Calculated properties

SOGGA predicts that Pb at the In position in InAl₂C (P6₃/mmc) (1 in every 8 substituted) (remark: doubtful: it includes the strain energy of another functional's geometry) has a substitutional energy of 0.33 eV.
HSE06 predicts that Sr at the Y position in CaY₂Al₉ (R3̄m) (1 in every 8 substituted) has a substitutional energy of 1.23 eV.
r2SCAN gives Au at the Pd position (next to 8 Pd and 4 Sc) in LaScPd₆ (P4/mmm) (1 in every 24 substituted) (remark: doubtful) a substitutional energy of -0.20 eV.
r2SCAN-L gives Ni at the Cu position in Ta₄CuGa (I422) (1 in every 4 substituted) (remark: doubtful: it includes the strain energy of another functional's geometry) a substitutional energy of -0.64 eV.
HSE06 predicts that Zr at the La position (site 1 of 2) in lanthanum aluminum germanide (P6₃/mmc) (1 in every 12 substituted) has a substitutional energy of 1.77 eV.
r2SCAN+rVV10 gives Ca at the Y position in YAg₂Si₂ (I4/mmm) (1 in every 5 substituted) a substitutional energy of 0.60 eV.
MS0 gives Au at the Sn position in stannite Cu₂HgSnTe₄ (1 in every 4 substituted) (remark: doubtful: it includes the strain energy of another functional's geometry) a substitutional energy of 0.58 eV.
TPSS predicts that Nb at the Ta position in strontium metatantalate (P4/mmm) (1 in every 8 substituted) (remark: doubtful: it includes the strain energy of another functional's geometry) has a substitutional energy of 1.35 eV.